Calculated properties

PBEsol on HSE06 geometries run on rutile germanium(IV) oxide, Ge-site Tc, charge -1, spin 1, about D2h symmetry, nucleus: Tc with 6 O at 2.00 to 2.01 Å, part of the defect and with the most spin (remark: not checked against measurements) finished: quadrupole coupling eQVzz/h of ⁹⁹Tc = -43.5 MHz